Task: estimate the r²SCAN result for an O atom (bonded to 1 In and 2 Ga at 1.90 to 2.15 Å) in amorphous indium-gallium oxide (1:2 In:Ga) (undefected host, quenched structure no. 5) (remark: such values missed their lab check; a learned potential made the glass).
Answer: quadrupole coupling C_Q of ¹⁷O 3.08 MHz and field-gradient asymmetry η 0.82

Q: What does ωB97X-D3(BJ) give for the saddle point for the gas-phase Nb(OH)₂F₃ + H₂O → Nb(OH)₃F₂ + HF protonolysis reaction (singlet PES)?
A: The H-F distance (forming bond) is 1.02 Å and the H-F Mayer bond order (forming bond) is 0.70.

Q: What does HSE06 on r2SCAN geometries give for an In atom (bonded to 6 O at 2.09 to 2.37 Å) (the higher in coupling of 2 such) in amorphous In-Ga-Zn oxide (In:Ga:Zn = 3:1:1) (defect-free, quenched sample 6) (remark: such values missed their lab check, which had only other elements; a learned potential made the glass)?
A: The quadrupole coupling C_Q of ¹¹⁵In is 229 MHz.

Q: What does r²SCAN give for an O atom (bonded to 2 Ga and 2 Zn; 3.02 Å from the defect) at interstitial H (charge -1; as a hydroxyl; nearest metals Zn at 2.4 Å, Ga at 2.5 Å, In at 2.6 Å, Zn at 2.7 Å and Zn at 2.7 Å) in amorphous In-Ga-Zn-O (In:Ga:Zn = 1:4:1) (remark: such values missed their lab check; a learned potential made the glass; it may ionize in a larger cell; metals trap two of the electrons, and in HSE06 such forms are almost never as stable as charge +1)?
A: The quadrupole coupling C_Q of ¹⁷O is 4.19 MHz and the field-gradient asymmetry η is 0.20.

Task: estimate the r²SCAN result for Ge diffusing by the vacancy mechanism in MoP (space group P6̄m2) (substitutional on the Mo site, paired with V_Mo) (remark: a structure wasn't relaxed in its final electronic state).
Answer: Bader charge of Ge (in the lowest state) 0.65 e, magnetic moment of Ge (in the lowest state) 0 μB, relaxation volume (in the lowest state) 5.6 Å³, shortest Ge-P distance (in the lowest state) 2.23 Å and shortest Ge-Mo distance (in the lowest state) 2.43 Å

Q: What does r2SCAN+rVV10 give for bilayer GaS (parallel, AbbA BccB → AbbA CaaC sliding) (biaxial strain of +2%, stacking sequence read from the bottom up, capital letters denote anions) (remark: not checked against measurements)?
A: The 2D elastic constant C11 of one layer is 84.3 N/m and the 2D elastic constant C12 of one layer is 17.8 N/m.

Q: What does rev-vdW-DF2 give for the reaction Si2H6* → SiH3SiH2* + H* on Si-terminated MnP-type RhSi(011) (axes b < a < c) precovered with 4.4 PF3 per nm² (supercell area of 1.58 nm²)?
A: The Si-H distance in the transition state (breaking bond) is 1.80 Å, the magnitude of the transition state's imaginary frequency (rigid slab) is 83 cm-1, the net Bader charge on the adsorbate in the transition state is 0.21 e and the zero-point correction to the forward barrier is -0.04 eV.

Task: estimate the HSE06 on r2SCAN+rVV10 geometries result for wurtzite GaN co-doped with Zn (8.33% of cation sites) and Si (8.33% of cation sites) (ε = 0% (biaxial), (0001) film, Ga₄₀Zn₄Si₄N₄₈ SQS supercell, collective wurtzite-to-wurtzite inversion via the layered-hexagonal geometry).
Answer: calculated band gap (at the transition state) 2.97 eV

Task: estimate the PBEsol result for the band of the antisymmetric N-H stretch of NH2 bonded to Hf (2 modes per cell) at the reacting site after the step N-Hf(NH2)(NMe2)2* + NH3 → N-Hf(NH2)2(NMe2)* + HNMe2 (earlier: Hf(NMe2)4 binds at N-H and loses NMe2 as HNMe2, then NH3 replaces the grafted group's NMe2 with NH2, releasing HNMe2) on β-Si3N4(0001) with 6.0 NH2 and 6.0 NH per nm² (1.5 nm² cell) (remark: not checked against measurements; another conformer than in r2SCAN+rVV10; the product may have lower forms).
Answer: infrared intensity (per cell, field normal to the surface) 1.5 km/mol

Task: estimate the HSE06 result for N on O's site with added H near the interface of amorphous Al2O3 on amorphous In3GaZn2O8 (0.1 Å into the amorphous In3GaZn2O8 from interface 1) (remark: one site in one model; the passivant doesn't stay bonded at the defect; its depth differs with its charge).
Answer: net spin moment (charge state +4) 2 μB and largest Hirshfeld spin of one atom, on N (charge state +4) 1.06 μB

Q: What does PBE0-D3(BJ)//ωB97X-D3(BJ) give for the bimolecular gas-phase exchange ReF₆ + AlCl₃ → ReClF₅ + AlCl₂F (remark: not checked against measurements; strong spin-orbit coupling is left out)?
A: The transition-state enthalpy at 298 K (relative to the separated reactants, doublet path, step 1 of 2) is -1.5 kJ/mol.

Q: What does HSE06 give for Li on Al's site next to Ti on Al's site in wurtzite AlN (space group P63mc) (charge -2, spin 1/2, about Cs symmetry, nucleus: N with 2 Al at 1.82 Å, 1 Ti at 1.86 Å and 1 Li at 2.08 Å, 1.86 Å from the atom with the most spin)?
A: The isotropic ¹⁴N hyperfine coupling a is -4.17 MHz, the axial ¹⁴N hyperfine coupling b (A∥ = a + 2b) is -0.56 MHz, the quadrupole coupling eQVzz/h of ¹⁴N is -0.90 MHz, the field-gradient asymmetry η is 0.19, the net spin on the atom (in its Voronoi cell) is -0.018 electrons and the net s spin on the atom (in its PAW sphere) is -0.002 electrons.

Q: What does r²SCAN give for an O atom (bonded to 3 Ga; 2.97 Å from the defect) at an O vacancy (charge +2; the missing O was bonded to 3 Ga; nearest metals Ga at 2.3 Å, Ga at 2.3 Å, Ga at 2.9 Å, Ga at 3.0 Å and Zn at 3.3 Å) in amorphous gallium-zinc oxide (5:1 Ga:Zn) (remark: such values missed their lab check; a learned potential made the glass; includes a lasting rearrangement of the glass; the sign means little, as η is near 1)?
A: The quadrupole coupling C_Q of ¹⁷O is -4.51 MHz and the field-gradient asymmetry η is 0.99.

Q: What does rev-vdW-DF2 give for Al(C₂H₅)₃* on Al₃Ta(110) (Al-terminated) with 15.1 F per nm² pre-adsorbed (supercell area of 1.4 nm²) (remark: the surface itself rearranges; the layer has a lower arrangement that the search missed; the search may have missed a lower arrangement of the layer; may include a further rebuilding of the surface)?
A: The Al-C bond length within the adsorbate is 2.00 Å and the longest C-C bond length within the adsorbate is 1.54 Å.

Task: estimate the r²SCAN result for In-site Zn adjacent to In-site Mg in c-In₂O₃ (defect charge 0, In site with CN = 6, host d(In–O) = 2.13–2.23 Å).
Answer: Bader charge of In (one atom 3.0 Å from the defect's centre) 1.92 e, Bader charge of O (one atom 3.1 Å from the defect's centre, the lower in value of 2 sorts there) -1.27 e, Bader charge of O (one atom 3.1 Å from the defect's centre, the higher in value of 2 sorts there) -0.78 e, Bader charge of O (one atom 3.5 Å from the defect's centre) -1.29 e, Bader charge of O (one atom 3.8 Å from the defect's centre) -1.34 e and Bader charge of In (one atom 4.3 Å from the defect's centre) 1.94 e

Task: estimate the r2SCAN+rVV10 result for a free-standing (001)-cut slab of Pbca TiO₂ (brookite) containing 6 layers of metal atoms (indexed with a = 9.2 Å, b = 5.4 Å, c = 5.1 Å, 1 × (3 O → 2 N) per face per 50 Å² cell) (remark: the same calculation in HSE06 missed its lab check; the k-mesh can miss a band edge).
Answer: ionisation energy (from the bulk band edge, mean of both faces) 7.40 eV